Computed values

## monoclinic La2RhSi [P2_1/m, monoclinic]
r²SCAN results
interband imaginary permittivity ε″ at 3 eV: 14
interband imaginary permittivity ε″ at 5 eV: 8.4

## monoclinic CuAuTeSe3 [P2_1/m, monoclinic]
r²SCAN results
computed band gap: 0.0 eV